Simulation summary

the Tm-Cu-Sn compound TmCuSn (P6_3/mmc) was studied in r2SCAN with spin–orbit coupling (remark: The undoped crystal's own electrons and holes change the coefficient by 10 μV/K or more up to 10²¹ per cm³ at 300 K, up to 10²¹ at 600 K and up to 10²¹ at 900 K, and the second set's often at heavier doping and lower temperature too. Those values, of which some even have their sign reversed, hang on the overlap, and on giving electrons and holes the same relaxation time. r2SCAN can close a real gap. In the DFT code and without spin-orbit coupling, HSE06 gives these bands no gap), where its ratio of electrical conductivity to relaxation time at 300 K without doping equals 240 ×10¹⁸ per Ω m s, its ratio of electrical conductivity to relaxation time at 600 K without doping equals 240 ×10¹⁸ per Ω m s and its ratio of electrical conductivity to relaxation time at 900 K without doping equals 240 ×10¹⁸ per Ω m s.